Simulation summary

Zr vacancy defect on the CrB-type ZrAl(001) surface terminated by both Al and Zr atoms, ideal bulk termination / GGA-PBEsol (remark: not checked against measurements; its lowest form is Al vacancy plus Al on Zr's site; uses lower magnetic states in which it wasn't relaxed; this ideal face wouldn't be stable in equilibrium) / effective formation energy, measured from the perfectly stoichiometric bulk crystal at 300 °C: 0.69 eV
Ca adatom on the Ca-terminated (001) surface of I4/mmm Al$_4$Ca, without reconstruction, thermodynamically most stable termination / GGA-PBEsol (remark: not checked against measurements; this ideal face wouldn't be stable in equilibrium) / effective formation energy, measured from the perfectly stoichiometric bulk crystal at 300 °C: 2.74 eV
the Al adatom on Al-terminated fluorite AuAl2(111), ideal cut, lowest-energy termination / r²SCAN (remark: not checked against measurements; this ideal face wouldn't be stable in equilibrium) / effective formation energy, measured from the perfectly stoichiometric bulk crystal at 300 °C: 0.07 eV
Lu vacancy on the Lu-terminated (010) surface of CrB-type LuSi, without reconstruction, thermodynamically most stable termination / RPBE (remark: not checked against measurements; uses lower magnetic states in which it wasn't relaxed; this ideal face wouldn't be stable in equilibrium) / effective formation energy, measured from the perfectly stoichiometric bulk crystal at 300 °C: 0.33 eV
Cu vacancy on Al-terminated D513 Cu2Al3(0001), lowest-energy displacement pattern found for the top atoms in the termination's own unit cell / GGA-PBEsol (remark: not checked against measurements; its lowest form is Al vacancy plus Al on Cu's site; this form of the face wouldn't be stable in equilibrium) / effective formation energy, measured from the perfectly stoichiometric bulk crystal at 300 °C: 0.73 eV
the Si vacancy on Ni/Si-terminated L12 Ni3Si(100), top atoms shifted to the lowest form found in the cut's own cell / RPBE (remark: not checked against measurements; uses lower magnetic states in which it wasn't relaxed) / effective formation energy, measured from the perfectly stoichiometric bulk crystal at 300 °C: 0.64 eV
HfAl$_3$ (space group I4/mmm, #139), complex of one Al atom on an Hf site and one Hf vacancy, Strukturbericht D0_22 / r²SCAN (remark: this method missed its lab check on diffusion in compounds; its lowest form is 2 × Hf vacancy plus Al interstitial) / effective formation energy at 300 °C and exact stoichiometry: 4.19 eV
Si vacancy on the Si-terminated C40-TaSi$_2$(10-10) surface, lowest-energy displacement pattern found for the top atoms in the termination's own unit cell / RPBE (remark: not checked against measurements; a lower form of the defect may exist; this form of the face wouldn't be stable in equilibrium) / effective formation energy, measured from the perfectly stoichiometric bulk crystal at 300 °C: 0.24 eV
LaSi2 (space group I41/amd), interstitial La / RPBE (remark: not checked against measurements; its lowest form is La on Si's site plus Si interstitial) / effective formation energy at 300 °C and exact stoichiometry: 6.60 eV / pairing energy for La on Si's site and Si interstitial (energy released on pairing): 1.19 eV
Rh adatom on the Si-terminated B20 RhSi(111) surface, without reconstruction, thermodynamically most stable termination / GGA-PBEsol (remark: not checked against measurements; this ideal face wouldn't be stable in equilibrium) / effective formation energy, measured from the perfectly stoichiometric bulk crystal at 300 °C: 0.07 eV
Si adatom on CsCl-structured OsSi(110) with mixed Os–Si termination, ideal bulk termination / r²SCAN (remark: not checked against measurements; this ideal face wouldn't be stable in equilibrium; uses lower magnetic states in which it wasn't relaxed) / effective formation energy, measured from the perfectly stoichiometric bulk crystal at 300 °C: 0.04 eV
AlAu (space group P2$_1$/m, #11), V_Au–V_Al complex, β = 92° / RPBE (remark: the same calculation in r2SCAN missed its lab check on diffusion in compounds) / effective formation energy at 300 °C and exact stoichiometry: 1.16 eV
Al$_3$Ru$_2$ (space group I4/mmm, #139), vacancy on the aluminum sublattice / GGA-PBEsol (remark: the same calculation in r2SCAN missed its lab check on diffusion in compounds; uses lower magnetic states in which it wasn't relaxed) / effective formation energy at 300 °C and exact stoichiometry: 2.23 eV
NiSi (space group Pnma), Ni on Si's site paired with one Si vacancy / r²SCAN (remark: this method missed its lab check on diffusion in compounds; its lowest form is Ni vacancy plus 2 × Ni on Si's site; uses lower magnetic states in which it wasn't relaxed) / effective formation energy at 300 °C and exact stoichiometry: 3.30 eV
the Si adatom on Si/Ti-terminated C54 TiSi2(100), ideal cut, with a the shortest axis and c the longest / RPBE (remark: not checked against measurements; this ideal face wouldn't be stable in equilibrium) / effective formation energy, measured from the perfectly stoichiometric bulk crystal at 300 °C: -1.22 eV
Li adatom on Li-terminated L12 Al3Li(100), lowest-energy displacement pattern found for the top atoms in the termination's own unit cell / GGA-PBEsol (remark: not checked against measurements; this form of the face wouldn't be stable in equilibrium) / effective formation energy, measured from the perfectly stoichiometric bulk crystal at 300 °C: 0.18 eV
aluminum vacancy on the (001)-oriented surface of C2/m-structured CuAl terminated by both Al and Cu atoms, ideally truncated crystal, lowest-energy surface termination, cell angle beta of 125 degrees / GGA-PBEsol (remark: not checked against measurements; its lowest form is Cu vacancy plus Cu on Al's site) / effective formation energy, measured from the perfectly stoichiometric bulk crystal at 300 °C: 0.94 eV
Ca adatom on the terminating Si layer of the R-3m CaSi$_2$(0001) slab, without reconstruction, thermodynamically most stable termination / GGA-PBEsol (remark: not checked against measurements; this ideal face wouldn't be stable in equilibrium) / effective formation energy, measured from the perfectly stoichiometric bulk crystal at 300 °C: 0.20 eV
the Si adatom on Si/Zr-terminated CrB-type ZrSi(001), ideal cut / r²SCAN (remark: not checked against measurements; this ideal face wouldn't be stable in equilibrium) / effective formation energy, measured from the perfectly stoichiometric bulk crystal at 300 °C: -0.60 eV
adatom of lutetium on the C15 Al$_2$Lu(111) surface that ends in a plane of aluminum, without reconstruction, thermodynamically most stable termination / RPBE (remark: not checked against measurements) / effective formation energy, measured from the perfectly stoichiometric bulk crystal at 300 °C: 0.44 eV
scandium trialuminide (Al$_3$Sc) (space group Pm-3m, #221), vacancy on the scandium sublattice / RPBE (remark: the same calculation in r2SCAN missed its lab check on diffusion in compounds) / effective formation energy at 300 °C and exact stoichiometry: 1.08 eV
Si vacancy on Mo/Si-terminated A15 Mo3Si(211), without reconstruction, thermodynamically most stable termination / r²SCAN (remark: not checked against measurements; this ideal face wouldn't be stable in equilibrium) / effective formation energy, measured from the perfectly stoichiometric bulk crystal at 300 °C: 2.36 eV
Al2Ti (space group Cmmm), Al on Ti's site paired with one Ti vacancy, with the a axis shorter than b / r²SCAN (remark: this method missed its lab check on diffusion in compounds; uses lower magnetic states in which it wasn't relaxed) / effective formation energy at 300 °C and exact stoichiometry: 2.44 eV
Rh$_2$Si (space group Pnma, #62), vacancy on the silicon sublattice / GGA-PBEsol (remark: the same calculation in r2SCAN missed its lab check on diffusion in compounds) / effective formation energy at 300 °C and exact stoichiometry: 1.71 eV